At the DFT (PBEsol) level, K2Li2SrP2 (R-3m) (-1% biaxial strain in the (0001) plane) shows an energy relative to the unstrained structure of 1.040 meV per atom and a ⟨σ_∥⟩ (tension positive) of -0.582 GPa. At the DFT (r2SCAN) level, La2BiSbO6 (R3) (lattice fixed to that of Y2BiSbO6) shows a mean nearest-neighbour distance of 2.151 angstrom and an average La-site bond length (6 nearest neighbors) of 2.436 angstrom.